First-principles data

HSE06 run on quartz (SiO2) [P3221, trigonal], boron–aluminum defect pair (B_Si–Al_Si), ground-state configuration in each charge state (remark: the pair may not be bound; the supercell may bias an open shell's anisotropy; not checked against measurements) finished: defect level E(-1/-2) − E_v, hydrostatic strain with ΔV/V₀ = -1.5% = 3.617 eV, defect level E(-1/-2) − E_v, hydrostatic strain with ΔV/V₀ = +1.5% = 3.629 eV, defect level E(-1/-2) − E_v, (001) biaxial strain of -2% = 3.621 eV, defect level E(-1/-2) − E_v, (001) biaxial strain of +2% = 3.621 eV, (-1/-2) charge transition level above the VBM at -1% strain under uniaxial stress along [100], most favorable defect orientation = 3.631 eV, (-1/-2) charge transition level above the VBM at +1% strain under uniaxial stress along [100], most favorable defect orientation = 3.624 eV
transition-state theory on RPBE with PBEsol's prefactor run on isolated Mg adatom on Rh(111) at an A step (square microfacet) (remark: the same calculation in r2SCAN+rVV10 missed its lab check on barriers) finished: k_terrace per path for hopping (T = 25 °C) = 1.2e+11 s⁻¹
transition-state theory on RPBE with PBEsol's prefactor run on a single Nb adatom at a B step (with a triangular microfacet) of Ti(0001) (remark: the same calculation in r2SCAN+rVV10 missed its lab check on barriers; the adatom is metastable, as it's lower once it enters or rearranges the surface) finished: k_edge per path for hopping along the step foot (T = 25 °C) = 1e+07 s⁻¹, k_edge per path for hopping along the step foot (T = 100 °C) = 1.2e+08 s⁻¹, k_edge per path for hopping along the step foot (T = 250 °C) = 2.2e+09 s⁻¹, k_edge per path for hopping along the step foot (T = 400 °C) = 1.1e+10 s⁻¹
HSE06 run on C [Fd-3m, cubic], beryllium–boron defect pair (Be_C–B_C), charge 0, spin 1/2, about Cs symmetry, nucleus: C with 4 C at 1.53 to 1.56 Å, 2.43 Å from the atom with the most spin (remark: probably depends on the cell's size) finished: isotropic HFCC for ¹³C = 12.2 MHz, ¹³C anisotropic hyperfine parameter b (A∥ = a + 2b) = 4.74 MHz, atomic spin population (Voronoi partitioning) = 0.033 electrons, s contribution to the site's PAW-sphere spin magnetisation = 0.002 electrons, p contribution to the site's PAW-sphere spin magnetisation = 0.024 electrons
HSE06 run on 4H-SiC, vacancy–sulfur defect pair (V_Si–S_C), ground-state configuration in each charge state (remark: not checked against measurements) finished: formation energy change ΔE_form at the VBM for defect charge -1 and a -1.5% hydrostatic change in cell volume = 165 meV, formation energy change ΔE_form at the VBM for defect charge -1 and a +1.5% hydrostatic change in cell volume = -176 meV, E_form(ε_biax = -2%) − E_form(ε_biax = 0), (001) plane, q = -1, E_F = E_V = 187 meV, E_form(ε_biax = +2%) − E_form(ε_biax = 0), (001) plane, q = -1, E_F = E_V = -495 meV, formation enthalpy change of the defect in charge state -1 with uniaxial loading along [100] to -1% strain, preferred orientation, Fermi energy at the valence-band edge = -31 meV, formation enthalpy change of the defect in charge state -1 with uniaxial loading along [100] to +1% strain, preferred orientation, Fermi energy at the valence-band edge = -130 meV
HISS run on interstitial C near the interface of nitrided SiO2 on the polar faces of 4H-SiC, 0.4 Å into the 4H-SiC from interface 1, the Si face, (0001), of 4H-SiC against nitrided SiO2, bonded to 4 Si at charge +2, bonded to 4 Si at charge -2 (remark: one site in one model; the defect moves or rebonds away from this site; the same calculation in HSE06 missed its lab check) finished: E_t − E_v (+1/0), 4H-SiC = 1.54 eV, E_t − E_v (0/-1), 4H-SiC = 2.57 eV, E_t − E_v (-1/-2), 4H-SiC = 3.24 eV
r²SCAN + transition-state theory run on H at an interstitial site in amorphous In-Sn-Zn oxide (In:Sn:Zn = 1:1:1 at. ratio), realization no. 6 of the 150-atom cell (remark: a learned potential made the glass; the activation energy is too high, to judge by measurements on In-Ga-Zn oxides) finished: log10 of the defect diffusivity in cm²/s, charge +1, 100 °C = -18.3, log10 of the defect diffusivity in cm²/s, charge +1, 200 °C = -14.8, log10 of the defect diffusivity in cm²/s, charge +1, 300 °C = -12.4, log10 of the defect diffusivity in cm²/s, charge +1, 400 °C = -10.8
r²SCAN-D4//ωB97X-D3(BJ) run on reactant complex of the gas-phase abstraction Ru(acac)2(CO)2 + CH3 → Ru(CH3C(O)CHC(CH2)O)(acac)(CO)2 + CH4, doublet; acac: acetylacetonate (remark: not checked against measurements) finished: enthalpy relative to the separated reactants at 298 K = -6.4 kJ/mol
HSE06 ΔSCF run on ZrO2-on-SiO2 dielectric stack on the (001) surface of silicon, Si atom (bonded to 1 O at 1.65 Å and 3 Si at 2.38 to 2.49 Å; 1.3 Å from the defect's centre; 0.4 Å into the Si from the Si/SiO2 interface at the channel's upper face) at an O vacancy (charge 0; 0.1 Å into the amorphous SiO2 from the Si/SiO2 interface at the channel's upper face) in a stack (remark: atoms' shifts narrowly missed their lab check; one small model of the interface; the frozen core made Si's shifts 12% too large in test molecules) finished: ΔE_B(Si 2p) referenced to the mean E_B inside the Si without the defect = 1.20 eV
LAK on r²SCAN geometries run on 3C-SiC (F-43m) with O on 3.12% of the Si sites (1.5×10²¹ cm⁻³), periodic array of neutral dopants, at the undoped r2SCAN lattice, site symmetry mm2, no spin-orbit coupling (remark: not checked against measurements) finished: theoretical mean energy of the minority-spin in-gap impurity band above the valence band maximum = 2.02 eV, theoretical lower edge of the minority-spin impurity band in the gap relative to the VBM = 1.76 eV, theoretical top of the spin-down (minority) in-gap impurity band, referenced to the valence band top = 2.12 eV, in-gap impurity band (IB) occupancy for minority spin = 0.0 %, O site-projected character of the minority-spin impurity band (IB) within the bandgap = 9 %, contribution of the atoms neighboring O to the minority-spin in-gap impurity band = 45 %
r²SCAN+rVV10 run on hydroxylated monoclinic HfO2(-111), with 2.3 terminal OH and 2.3 bridging OH per nm², gain peak (mostly the scissor of CH2 bonded to C and Si) in the infrared difference spectrum (after less before, reacting groups only, field normal to the surface, 20 cm-1 line width) of the step O-H* + Si(nPr)Cl3 → O-Si(nPr)Cl2* + HCl, 1.3 nm² cell (remark: such values missed their lab check in r2SCAN+rVV10; the product may have lower forms) finished: harmonic vibrational wavenumber ν̃ = 1432 1/cm
HSE06 run on unsaturated bond on a Si atom bonded to three C atoms, close to the interface of Al2O3 on 4H-SiC(0001), 0.8 Å into the 4H-SiC from interface 1, the Si face, (0001), of 4H-SiC against Al2O3, total charge 0, reaction: Si• + HCl → Si-Cl + H (remark: one path at one site in one model; not checked against measurements) finished: reaction energy from isolated reactants to isolated products = 0.31 eV